With a search for surface states (r2SCAN+rVV10), we obtain for PoO(TeO3) (Pca21, #29) (remark: may differ on a face or cut of like energy; a learned potential puts a cut that couldn't be used 0.27 J/m² lower) a calculated surface electronic gap from a semilocal exchange-correlation functional of 2.39 eV.
With HSE06, we obtain for Mg3Ga4O9 (C2/m) a calculated min. direct gap of 3.94 eV and a calculated band gap including spin-orbit coupling of 3.94 eV.
With r²SCAN, we obtain for Cu2Zr7O16 (Fddd, #70) a modulus of rigidity (G) of 35 GPa and a Young's modulus of elasticity of 99 GPa.
With r2SCAN+rVV10, we obtain for Na2LuBiTe4 (Imma, #74) a formation energy of -1.06 eV atom⁻¹.
Calculations on Na2GaTeO4F3 (Imma) with r²SCAN yield a K_0 of 105 GPa.
Calculations on hcp magnesium with r2SCAN+rVV10 yield a mass per unit volume of 1.80 g/cc, a crystal binding energy relative to isolated atoms of 1.82 eV atom⁻¹ and an electronic density of states at the Fermi level N(E_F) of 0.364 per eV per atom. As measured, it has a density of 1.74 g/cm³ (cast) and a cohesive energy of 1.53 eV per atom.
Calculations on NdB3N4 (P-62c) with r²SCAN yield a K_0 of 255 GPa.
With an estimate of Ce³⁺'s light (r2SCAN+U ΔSCF and a learned potential's force constants, scaled to measurement), we obtain for BaInI3 (Pnma, #62) an estimated Ce³⁺ 5d→4f emission energy of 2.78 eV.
With r²SCAN, we obtain for Zr3As2 (201) (Pnma, #62) an E_surf of 1.62 J m⁻².
With HSE06, we obtain for AlSiCN (Pmc21) (carriers: holes) a HSE06 hole effective mass along the lightest direction of 0.41 m0, an assured DOS mass m_d* for holes from HSE06 of 1.22 m0, a HSE06 hole complexity factor of 1.7, an assured hole Fermi surface complexity factor (HSE06) of 1.7 and a smallest HSE06-calculated vertical energy distance from the hole band to the next band near the VB edge of 0.04 eV.
With r²SCAN, we obtain for ZrIr (111) (Pmma, #51) a WF of 3.96 eV.
With r²SCAN, we obtain for LiZn2AlSe4 (I-42m) an average volume per atom of 22.8 Å³/atom.
Calculations on rock salt magnesium selenide with LDA yield a mass per unit volume of 4.37 g/cc and a formation energy with respect to competing phases of -647 meV per atom. As measured, it has a density of 4.21 g/cm³ (rock salt).
With r2SCAN+rVV10, we obtain for NaAlSiTeSe2S (P1) a mass per unit volume of 3.39 g/cc, a formation energy with respect to competing phases of 29 meV per atom and a crystal binding energy relative to isolated atoms of 3.81 eV atom⁻¹.
Calculations on Zn7PdTa16O48 (110) (C2/m, #12) with r²SCAN yield an E_surf of 1.05 J m⁻².
With LDA, we obtain for La5Sn3Se (10-10) (P63/mcm, #193) an E_surf of 1.00 J m⁻².
With r²SCAN, we obtain for HfPt5Si (P4/mmm, #123) a mass per unit volume of 17.75 g/cc, a formation energy with respect to competing phases of -28 meV per atom, a crystal binding energy relative to isolated atoms of 6.67 eV atom⁻¹ and an electronic density of states at the Fermi level N(E_F) of 0.15 per eV per atom.
With a search for hops corrected in HSE06 (with a learned potential, which alone relaxed some or all structures), we obtain for Ba3NiO4 (R-3, #148) (remark: here with no correction for the supercell's size) a HSE06 hybrid-functional 3D percolation barrier for oxygen vacancy hopping of 1.27 eV.
Calculations on VSbO5 (P2/c, #13) with r2SCAN+rVV10 yield a net spin moment of 0.00 Bohr magnetons per atom.
With r2SCAN+rVV10, we obtain for WSeS (C2/m) a formation energy of -0.76 eV atom⁻¹.
With r2SCAN+rVV10, we obtain for AgMgZnAlTe4 (I-4, #82) a K_0 of 47 GPa.
With r2SCAN+rVV10, we obtain for niobium oxytrifluoride (Cmcm, #63) a K_0 of 72 GPa.
Calculations on NaDyCu6O8 (Pm-3) with r2SCAN+U yield a mass per unit volume of 6.79 g/cc and a formation energy with respect to competing phases of 12 meV per atom.
Calculations on MnCoNiSi (F-43m) with r²SCAN yield a calculated E_g of 0.00 eV.
With r²SCAN, we obtain for the (010) surface of La2ScGaO6 (P21/c) an E_surf of 1.26 J m⁻².
Calculations on TaNb2Bi (P4/nmm, #129) with r²SCAN yield a net spin moment of 0.00 Bohr magnetons per atom.
Calculations on the (111) surface of CaYPd6B (F-43m) with r²SCAN yield an E_surf of 1.37 J m⁻².
Calculations on Zn3Ga8O3N8HF (010) (Pmn21, #31) with r2SCAN+rVV10 (remark: the crystal distorts in a learned potential) yield a CBM depth below vacuum (semi-local functional) of 5.27 eV and an ionization energy (IE) calculated with a semilocal XC functional of 6.78 eV.
With r2SCAN+U+rVV10, we obtain for CuTaO3 (R-3c, #167) an average volume per atom of 11.0 Å³/atom.
With r²SCAN, we obtain for Rh5Ge3 (0001) (P63/mcm, #193) an E_surf of 1.22 J m⁻².
With BEEF-vdW, we obtain for H_i in PtSnTe (Pbca, #61) a difference in total cell magnetic moment (with minus without one interstitial H atom) of 0.00 μ_B.
Calculations on Ga(NH2)F2 (P212121) with vdW-DF3-opt2 yield a net spin moment of 0.00 Bohr magnetons per atom.